An O atom (bonded to 1 In and 2 Zn at 1.89 to 2.03 Å) in InGaZnO$_{4}$ in the amorphous phase (quenched structure 4, no defects) was studied in HSE06 on r2SCAN geometries (remark: such values missed their lab check; a learned potential made the glass), where its electric quadrupole coupling constant C_Q of the O-17 nucleus equals 5.67 MHz.